Computed values

compound  system  method  remark  r(Ni–P) within the adsorbate [angstrom]  r(F–P) within the adsorbate [angstrom]
Ni(PF3)4* on Ni/Si-terminated NiSi(111) precovered with 5.2 Cl*/nm²  cell cross-section 1.54 nm^2  rev-vdW-DF2  the search may have missed a lower arrangement of the layer  2.10  1.58